Crystal & Symmetry & Functional & Volume [Å³/atom] \\
\hline
monoclinic ScIn$_{2}$YN$_{4}$ & C2/m & MS0 & 12.9 \\